Calculated properties

Task: estimate the PET-OMAD-S (machine-learned potential) result for Ga$_4$Al$_2$N$_5$P (P3m1, no. 156) ((0001) plane strained biaxially by +2.4%).
Answer: average volume per atom 12.6 Å³/atom

Q: What does r2SCAN+D4 give for ordered GaSe$_{0.75}$S$_{0.25}$ (P3m1, no. 156)?
A: The average volume per atom is 23.9 Å³/atom.

Task: estimate the PBE+D3(BJ) result for GaS (gallium(II) sulfide) (P$\bar{6}$m2, no. 187) ((0001) plane strained biaxially by +3%).
Answer: lowest ω$_{opt}$(Γ) (< 0 if imaginary) 23.93 cm^-1

Q: What does MACE-MPA-0 (machine-learned potential) give for Sc6InN7 (C2/m) (remark: without LO-TO splitting)?
A: The top zone-centre optical mode is 600 cm^-1.

Task: estimate the WC result for B2PN (P-4m2) (on the lattice of B2AsN).
Answer: calculated E$_g$^dir 0.512 eV

Task: estimate the PBEsol result for scrutinyite (lead(IV) oxide) ((100) plane strained biaxially by +1%).
Answer: strain-induced change in total energy 0.646 meV/atom and mean in-plane normal stress in the tension-positive convention 0.943 GPa

Q: What does r2SCAN give for Sn$_2$HfSiO$_8$ (P2, no. 3) (in the unit cell of Sn$_2$GeSiO$_8$)?
A: The calculated bandgap energy is 3.97 eV.

Task: estimate the PET-OMAD-S (machine-learned potential) result for Zn4ZrSb2As2 (P4/mmm) (+3% biaxial strain in the (001) plane, other dimensions held).
Answer: strain-induced change in total energy 15.32 meV/atom and mean in-plane normal stress in the tension-positive convention 3.517 GPa

Task: estimate the MACE-MPA-0 (machine-learned potential) result for the calcium iron zirconium oxide CaFe$_2$ZrO$_6$ (R32, no. 155).
Answer: lowest ω$_{opt}$(Γ) (< 0 if imaginary) -241.2 cm^-1

Q: What does HSE06 give for ordered CdS$_{0.5}$Te$_{0.5}$ (P3m1, no. 156) (uniaxially strained by -1% along [11$\bar{2}$0]) (remark: doubtful: the step to a band edge, which was taken from another method's bands, may not hold here)?
A: The calculated bandgap energy is 0.76 eV.

Task: estimate the PBE result for the cadmium zinc nitride Cd$_3$ZnN (Pm$\bar{3}$m, no. 221).
Answer: bulk modulus B$_0$ 60 GPa

Q: What does PBE give for Hf$_2$S$_2$SeTe (P3m1, no. 156) (remark: doubtful: it includes the strain energy of another functional's geometry)?
A: The formation energy from the elements is -1.19 eV per atom.

Q: What does PET-OMAD-S (machine-learned potential) give for intermetallic RhPt (R$\bar{3}$m, no. 166)?
A: The lowest ω$_{opt}$(Γ) (< 0 if imaginary) is 129.5 cm^-1.

Task: estimate the PBEsol result for TiSiN2O (Cc).
Answer: minimum distance from Ti to its nearest neighbors 1.810 Å and longest Ti bond length in the first coordination shell 1.925 Å

Task: estimate the PBEsol result for ordered FeSe$_{0.5}$Te$_{0.5}$ (P$\bar{3}$m1, no. 164).
Answer: spin polarization near E$_F$ -40.02 % and largest on-site spin moment 2.741 μB

Q: What does PBE+U give for the manganese tungsten oxide Mn$_2$WO$_6$ (Cmce, no. 64)?
A: The net spin moment is 0.89 Bohr magnetons per atom.